{"formula": "Nb6Cr5Ni", "sg": "Immm", "case": "-3.6% uniaxial strain along [001], other dimensions held", "xc": "HSE06", "theoretical band gap E_g [eV]": 0.00}
{"formula": "LiZrCoSi", "sg": "F-43m", "xc": "HSE06", "theoretical band gap E_g [eV]": 1.78}
{"formula": "Ga4Sb2SeSn", "sg": "I-42m", "xc": "HSE06", "theoretical band gap E_g [eV]": 0.57}
{"formula": "S2TeZr", "sg": "Pm", "case": "under biaxial strain of +1% in the (001) plane", "xc": "r²SCAN+D3(BJ)", "theoretical band gap E_g [eV]": 0.20}
{"formula": "Al5GaIn2N8", "sg": "Cm", "xc": "evGW0@r²SCAN", "theoretical band gap E_g [eV]": 3.39}
{"formula": "TiOsFeAl", "sg": "F-43m", "case": "+3.6% biaxial strain in the (001) plane, other dimensions held", "xc": "HSE06", "theoretical band gap E_g [eV]": 0.00}
{"formula": "Ge3Mo5", "sg": "I4/mcm", "case": "uniaxial [110] strain of -1.5%", "xc": "HSEsol", "theoretical band gap E_g [eV]": 0.00, "measured": "unstrained Ge3Mo5 (I4/mcm): band gap 0 eV (metallic, no gap)"}
{"formula": "C3NbTa2V", "sg": "Cm", "xc": "mTASK", "theoretical band gap E_g [eV]": 0.00}